Simulation summary

We ran r2SCAN+U on SrMgVP2O8 in P-1, No. 2 and found that its mean free path at which the normalized cumulative κph reaches 0.5 at 300 K in r²SCAN+U BTE calculations is 24.6 nm and its Γ_4ph/Γ_total of heat-carrying phonons at 300 K (r2SCAN+U, BTE) is 11.0 %.
When GdFeO3 in Pnma is calculated with r2SCAN+U, the mean free path at which the normalized cumulative κph reaches 0.5 at 300 K in r²SCAN+U BTE calculations is 51.1 nm and the Γ_4ph/Γ_total of heat-carrying phonons at 300 K (r2SCAN+U, BTE) is 8.1 %.
When ZnNi2O4 in I41/a is calculated with r2SCAN+U, the mean free path at which the normalized cumulative κph reaches 0.5 at 300 K in r²SCAN+U BTE calculations is 111.5 nm and the Γ_4ph/Γ_total of heat-carrying phonons at 300 K (r2SCAN+U, BTE) is 3.0 %.
When V4Ti2O9 in P-3c1, No. 165 is calculated with r2SCAN+U, the mean free path at which the normalized cumulative κph reaches 0.5 at 300 K in r²SCAN+U BTE calculations is 69.7 nm and the proportion of heat-carrying phonon scattering due to four-phonon processes at T = 300 K in r2SCAN+U is 2.98 %.
When RhNiTeO6 in P4_2nm, No. 102 is calculated with r2SCAN+U, the mean free path at which the normalized cumulative κph reaches 0.5 at 300 K in r²SCAN+U BTE calculations is 89.9 nm and the Γ_4ph/Γ_total of heat-carrying phonons at 300 K (r2SCAN+U, BTE) is 3.0 %.
When Cu2Sr3O5 in Immm, No. 71 is calculated with r2SCAN+U, the mean free path at which the normalized cumulative κph reaches 0.5 at 300 K in r²SCAN+U BTE calculations is 27.4 nm and the Γ_4ph/Γ_total of heat-carrying phonons at 300 K (r2SCAN+U, BTE) is 4.8 %.
When Cs3Mn3V4O16 in P-1 is calculated with r2SCAN+U, the mean free path at which the normalized cumulative κph reaches 0.5 at 300 K in r²SCAN+U BTE calculations is 2.1 nm and the Γ_4ph/Γ_total of heat-carrying phonons at 300 K (r2SCAN+U, BTE) is 20.5 %.
When NiBi2O6 in P4_2/mnm, No. 136 is calculated with r2SCAN+U, the mean free path at which the normalized cumulative κph reaches 0.5 at 300 K in r²SCAN+U BTE calculations is 53.0 nm, the Γ_4ph/Γ_total of heat-carrying phonons at 300 K (r2SCAN+U, BTE) is 7.5 % and the r2SCAN+U isotope effect P = κ_pure/κ_nat − 1 on the lattice thermal conductivity at 300 K is 0.36 %.
We ran r2SCAN+U on Na4Fe(P3O9)2·2H2O in P-1, No. 2 and found that its mean free path at which the normalized cumulative κph reaches 0.5 at 300 K in r²SCAN+U BTE calculations is 8.4 nm and its Γ_4ph/Γ_total of heat-carrying phonons at 300 K (r2SCAN+U, BTE) is 19.0 %.
We ran r2SCAN+U on Cr2PbTeO8 in Cmmm, No. 65 and found that its mean free path at which the normalized cumulative κph reaches 0.5 at 300 K in r²SCAN+U BTE calculations is 59.2 nm and its Γ_4ph/Γ_total of heat-carrying phonons at 300 K (r2SCAN+U, BTE) is 5.0 %.
We ran r2SCAN+U on MnTiO3 (manganese(II) titanate) in R3c, No. 161 and found that its mean free path at which the normalized cumulative κph reaches 0.5 at 300 K in r²SCAN+U BTE calculations is 39.4 nm and its Γ_4ph/Γ_total of heat-carrying phonons at 300 K (r2SCAN+U, BTE) is 5.5 %.
We ran r2SCAN+U on CuV2O6 in P-1 and found that its mean free path at which the normalized cumulative κph reaches 0.5 at 300 K in r²SCAN+U BTE calculations is 6.0 nm and its Γ_4ph/Γ_total of heat-carrying phonons at 300 K (r2SCAN+U, BTE) is 15.8 %.
When MnZnTeO6 in P-31c, No. 163 is calculated with r2SCAN+U, the mean free path at which the normalized cumulative κph reaches 0.5 at 300 K in r²SCAN+U BTE calculations is 37.2 nm and the Γ_4ph/Γ_total of heat-carrying phonons at 300 K (r2SCAN+U, BTE) is 11.6 %.
We ran r2SCAN+U on SrCo2As2O8 in P-1, No. 2 and found that its mean free path at which the normalized cumulative κph reaches 0.5 at 300 K in r²SCAN+U BTE calculations is 10.0 nm, its Γ_4ph/Γ_total of heat-carrying phonons at 300 K (r2SCAN+U, BTE) is 22.9 % and its r2SCAN+U isotope effect P = κ_pure/κ_nat − 1 on the lattice thermal conductivity at 300 K is 0.11 %.
We ran r2SCAN+U on MnCaF6 in R-3, No. 148 and found that its mean free path at which the normalized cumulative κph reaches 0.5 at 300 K in r²SCAN+U BTE calculations is 11.2 nm and its Γ_4ph/Γ_total of heat-carrying phonons at 300 K (r2SCAN+U, BTE) is 33.7 %.
We ran r2SCAN+U on Ni2GeO4 in Fd-3m and found that its mean free path at which the normalized cumulative κph reaches 0.5 at 300 K in r²SCAN+U BTE calculations is 183.3 nm and its Γ_4ph/Γ_total of heat-carrying phonons at 300 K (r2SCAN+U, BTE) is 3.0 %.
When calcite-type vanadium borate is calculated with r2SCAN+U, the mean free path at which the normalized cumulative κph reaches 0.5 at 300 K in r²SCAN+U BTE calculations is 42.8 nm and the Γ_4ph/Γ_total of heat-carrying phonons at 300 K (r2SCAN+U, BTE) is 3.0 %.
We ran r2SCAN+U on WFeMn2O6 in P1, No. 1 and found that its mean free path at which the normalized cumulative κph reaches 0.5 at 300 K in r²SCAN+U BTE calculations is 28.9 nm and its Γ_4ph/Γ_total of heat-carrying phonons at 300 K (r2SCAN+U, BTE) is 8.1 %.
When VFeMg30O32 in P4/mmm, No. 123 is calculated with r2SCAN+U, the mean free path at which the normalized cumulative κph reaches 0.5 at 300 K in r²SCAN+U BTE calculations is 171.5 nm and the Γ_4ph/Γ_total of heat-carrying phonons at 300 K (r2SCAN+U, BTE) is 3.6 %.
We ran r2SCAN+U on Zn2CoTeO6 in C2/c and found that its mean free path at which the normalized cumulative κph reaches 0.5 at 300 K in r²SCAN+U BTE calculations is 115.5 nm, its Γ_4ph/Γ_total of heat-carrying phonons at 300 K (r2SCAN+U, BTE) is 5.2 % and its r2SCAN+U isotope effect P = κ_pure/κ_nat − 1 on the lattice thermal conductivity at 300 K is 1.17 %.
When triclinic iron(III) vanadate in P-1, No. 2 is calculated with r2SCAN+U, the mean free path at which the normalized cumulative κph reaches 0.5 at 300 K in r²SCAN+U BTE calculations is 40.1 nm and the Γ_4ph/Γ_total of heat-carrying phonons at 300 K (r2SCAN+U, BTE) is 14.6 %.
We ran r2SCAN+U on TiMnCa2O6 in P2_1/c, No. 14 and found that its mean free path at which the normalized cumulative κph reaches 0.5 at 300 K in r²SCAN+U BTE calculations is 30.0 nm, its Γ_4ph/Γ_total of heat-carrying phonons at 300 K (r2SCAN+U, BTE) is 7.3 % and its fraction of bulk lattice thermal conductivity retained at a grain size of 50 nm (300 K, r2SCAN+U) is 63.9 %.
When spinel ZFO is calculated with r2SCAN+U, the mean free path at which the normalized cumulative κph reaches 0.5 at 300 K in r²SCAN+U BTE calculations is 166.5 nm, the Γ_4ph/Γ_total of heat-carrying phonons at 300 K (r2SCAN+U, BTE) is 5.7 % and the r2SCAN+U isotope effect P = κ_pure/κ_nat − 1 on the lattice thermal conductivity at 300 K is 1.59 %.
We ran r2SCAN+U on zinc-blende CoO in F-43m and found that its mean free path at which the normalized cumulative κph reaches 0.5 at 300 K in r²SCAN+U BTE calculations is 133.9 nm and its Γ_4ph/Γ_total of heat-carrying phonons at 300 K (r2SCAN+U, BTE) is 20.3 %.